gas-phase reaction Rh(CH2CHCH2)3 → RhH(CH2CHCH2)2 + CH2CCH2 by rev-vdW-DF2//PBE0-D3(BJ) (remark: not checked against measurements) → reaction enthalpy at 298 K 176.2 kJ/mol
gas-phase reaction Hf(N(CH3)2)3Cp + cyclo[CH2SiH2CH2SiH2] → Hf(CH2SiH2CH2SiH2N(CH3)2)(N(CH3)2)2Cp, second reactant: a molecular model of a carbosilane ring of two Si; surface modeled: a low-k organosilicate by ωB97M-V//ωB97X-D3(BJ) (remark: not checked against measurements) → reaction enthalpy at 298 K -73.3 kJ/mol, Gibbs energy of reaction at 100 °C and 1 bar -2.7 kJ/mol, Gibbs energy of reaction at 200 °C and 1 bar 17.0 kJ/mol, Gibbs energy of reaction at 300 °C and 1 bar 36.7 kJ/mol, Gibbs energy of reaction at 400 °C and 1 bar 56.4 kJ/mol
gas-phase reaction Al(CH3CH(CH3)O)(N(CH3)2)2 → AlH(N(CH3)2)2 + CH3C(CH3)O by rev-vdW-DF2//PBE0-D3(BJ) (remark: not checked against measurements) → reaction enthalpy at 298 K 157.2 kJ/mol
the gas-phase reaction Sr(NEt2)2 → Sr(NHEt)(NEt2) + C2H4 by CCSD(T)//PBE0-D3(BJ) (remark: not checked against measurements) → reaction enthalpy at 298 K 82.6 kJ/mol
gas-phase conversion of WO2Cl2 to WO2(NH2NH)Cl via protonolysis by N2H4 with release of HCl by ωB97M-V//ωB97X-D3(BJ) (remark: this method missed its lab check on transition metals' reaction enthalpies) → reaction enthalpy at 298 K 5.6 kJ/mol, Gibbs energy of reaction at 100 °C and 1 bar 11.8 kJ/mol, Gibbs energy of reaction at 200 °C and 1 bar 13.1 kJ/mol, Gibbs energy of reaction at 300 °C and 1 bar 14.3 kJ/mol, Gibbs energy of reaction at 400 °C and 1 bar 15.2 kJ/mol
gas-phase reaction Al(EtCp)I2 → Al(cyclo[C(CH2)CHCHCHCH])I2 + CH3 by ωB97M-V//PBE0-D3(BJ) (remark: not checked against measurements) → reaction enthalpy at 298 K 337.9 kJ/mol
the gas-phase reaction GaH2(OEt) → GaH + EtOH by ωB97M-V//PBE0-D3(BJ) (remark: not checked against measurements) → reaction enthalpy at 298 K 121.7 kJ/mol, Gibbs energy of reaction at 298 K and 1 bar 82 kJ/mol, Gibbs energy of reaction at 500 K and 1 bar 54 kJ/mol, Gibbs energy of reaction at 700 K and 1 bar 27 kJ/mol
gas-phase reaction In(OtBu)3 + NH3 → In(NH2)(OtBu)2 + tBuOH by r2SCAN-D4//PBE0-D3(BJ) (remark: not checked against measurements) → reaction enthalpy at 298 K 31.9 kJ/mol
the gas-phase reaction TeMe2 + NH3 → TeMe(NH2) + CH4 by PBE0-D3(BJ) (remark: not checked against measurements) → reaction enthalpy at 298 K 13.1 kJ/mol, reaction entropy at 298 K and 1 bar -7 J/(mol K)
gas-phase reaction CH3CH2CH2CH2CH3 → CH3CH2CH2CH2 + CH3 by ωB97M(2)//PBE0-D3(BJ) (remark: not checked against measurements) → reaction enthalpy at 298 K 379.5 kJ/mol
gas-phase reaction AsH2(OtBu) → AsH + tBuOH by ωB97M(2)//PBE0-D3(BJ) (remark: not checked against measurements) → reaction enthalpy at 298 K 131.1 kJ/mol
gas-phase addition MoO2(acac)2 + SiH4 → MoH(O)(SiH3O)(acac)2, acac: acetylacetonate by r2SCAN-D4//ωB97X-D3(BJ) (remark: not checked against measurements) → reaction enthalpy at 298 K -10.0 kJ/mol
gas-phase reaction Al(C2H5)Cl2 → Al(C2H5)Cl + Cl by PBE0-D3(BJ) (remark: not checked against measurements) → reaction enthalpy at 298 K 482.7 kJ/mol, reaction entropy at 298 K and 1 bar 139 J/(mol K)
vapor-phase conversion of WOF4 and AlH(CH3)2 into WH(O)F3 and Al(CH3)2F by exchange of ligands by PW6B95-D3(BJ)//ωB97X-D3(BJ) (remark: not checked against measurements) → reaction enthalpy at 298 K -63.2 kJ/mol
vapor-phase conversion of GaF3 and SiH2Cl2 into GaHF2 and SiHCl2F by exchange of ligands by CCSD(T)//ωB97X-D3(BJ) (remark: not checked against measurements) → reaction enthalpy at 298 K -90.4 kJ/mol
bimolecular gas-phase addition step SiH4 + MoO2I2 → MoO(SiH3)(OH)I2 by CCSD(T)//ωB97X-D3(BJ) (remark: not checked against measurements) → reaction enthalpy at 298 K 39.7 kJ/mol
gas-phase reaction Si(iPr)F3 → SiHF3 + propene by CCSD(T)//PBE0-D3(BJ) (remark: not checked against measurements) → reaction enthalpy at 298 K 122.4 kJ/mol
oxidative addition reaction Pt(CH3)2 + NH3 → PtH(CH3)2(NH2) in the gas phase by CCSD(T)//ωB97X-D3(BJ) (remark: the same calculation in ωB97M-V missed its lab check on transition metals' reaction enthalpies; a species has a lower, rearranged form) → reaction enthalpy at 298 K 5.8 kJ/mol
the gas-phase reaction H2O + SiCl(OSiH3)3 → HCl + Si(OH)(OSiH3)3, second reactant: a molecular model of a chloride; surface modeled: silica by r2SCAN-D4//ωB97X-D3(BJ) (remark: not checked against measurements) → reaction enthalpy at 298 K -13.7 kJ/mol
gas-phase reaction Al(C2H5)2Cl → AlH(C2H5)Cl + C2H4 by ωB97M-V//PBE0-D3(BJ) (remark: this method missed its lab check) → reaction enthalpy at 298 K 125.2 kJ/mol
the gas-phase abstraction TaF5 + H → TaF4 + HF by ωB97M-V//ωB97X-D3(BJ) (remark: this method missed its lab check on transition metals' reaction enthalpies; strong spin-orbit coupling is left out) → reaction enthalpy at 298 K 11.7 kJ/mol, Gibbs energy of reaction at 100 °C and 1 bar -6.9 kJ/mol, Gibbs energy of reaction at 200 °C and 1 bar -11.8 kJ/mol, Gibbs energy of reaction at 300 °C and 1 bar -16.5 kJ/mol, Gibbs energy of reaction at 400 °C and 1 bar -21.0 kJ/mol
gas-phase oxidative addition Ru(PhEt) + H2O → RuH(PhEt)(OH), PhEt: ethylbenzene by ωB97M-V//ωB97X-D3(BJ) (ωB97X-V for some structures) (remark: this method missed its lab check on transition metals' reaction enthalpies) → reaction enthalpy at 298 K -150.4 kJ/mol, Gibbs energy of reaction at 100 °C and 1 bar -88.4 kJ/mol, Gibbs energy of reaction at 200 °C and 1 bar -71.5 kJ/mol, Gibbs energy of reaction at 300 °C and 1 bar -54.6 kJ/mol, Gibbs energy of reaction at 400 °C and 1 bar -37.8 kJ/mol
gas-phase reaction BH2(NEt2) → BH2(NHEt) + C2H4 by PBE0-D3(BJ) (remark: not checked against measurements) → reaction enthalpy at 298 K 90.2 kJ/mol, reaction entropy at 298 K and 1 bar 169 J/(mol K)
vapor-phase conversion of CuCl and Al(CH3)3 into Cu(CH3) and Al(CH3)2Cl by exchange of ligands by r2SCAN-D4//ωB97X-D3(BJ) (remark: not checked against measurements) → reaction enthalpy at 298 K -46.4 kJ/mol